crystal	space group	case	theory	remark	result
trigonal Au$_{2}$NiSb$_{6}$(11-20) surface	P-31m	film thickness 10.2 Å	HSE06 hybrid DFT	-	E$_{vac}$ − E$_{F}$ 4.67 eV
Sc4Ru3Co	I4/mmm	(100) surface, 8.9 Å film	HSE03	-	calculated band gap 0.00 eV
monoclinic ordered Cd$_{0.75}$Hg$_{0.25}$Se$_{0.25}$Te$_{0.75}$(010) surface	Cm	film thickness 11.3 Å	Stillinger-Weber (force field)	-	specific surface energy 0.57 J m⁻²
Cs3Au2I	P4/mmm	Cl substituting for I, 1 in 4	r2SCAN meta-GGA	-	lattice constant a 4.373 angstrom; unit-cell edge length c 13.05 angstrom; average distance from the dopant site to its 14 nearest neighbors 4.048 angstrom; change in average atomic volume -2.418 %
hexagonal AlGaBa	P-6m2	-	PBEsol+D3(BJ)	doubtful: it includes the strain energy of another functional's geometry	formation enthalpy -0.30 eV atom⁻¹
monoclinic Al$_{2}$Zn$_{2}$Au$_{5}$(001) surface	C2/m	film thickness 10.4 Å	r2SCAN meta-GGA	-	E$_{vac}$ − E$_{F}$ 4.51 eV
CuAuPd$_{4}$	-	slab cut parallel to the (110) plane, t ≈ 12 Å, outermost Au atoms replaced with Li	optPBE-vdW	-	E$_{vac}$ − E$_{F}$ 4.84 eV
AgAu$_{5}$	-	slab cut parallel to the (10-10) plane, approximately 9 Å in thickness, {11-20}-oriented in the parent hexagonal frame, copper in place of the outermost gold	optPBE-vdW	-	calculated band gap 0.00 eV
monoclinic Al$_{4}$In$_{6}$P$_{7}$NAs$_{2}$	Pm	-	r2SCAN meta-GGA	-	theoretical density 4.278 g/cm3; average nearest-neighbour interatomic distance 2.377 angstrom; lattice constant a 6.938 angstrom; lattice parameter b 4.011 angstrom; unit-cell edge length c 16.58 angstrom; lattice angle β of the conventional cell 97.87 °
rhombohedral SrBaPBr(11-20) surface	R3m	film thickness 9.0 Å	r2SCAN meta-GGA	-	specific surface energy 0.66 J m⁻²
tetragonal Ga$_{2}$Pt$_{2}$Ba	P4/nmm	neutral Pt vacancy (5-fold site), 30 atoms per supercell	BEEF-vdW	-	DOS near E$_{F}$ (about ±0.4 eV) 0.523 states/eV per atom
CoAsS	Pca21	Te substituting for As, 1 in 8	r2SCAN+rVV10	-	total spin magnetic moment of the cell 1 μ_B; maximum site-projected spin moment 0.251 μ_B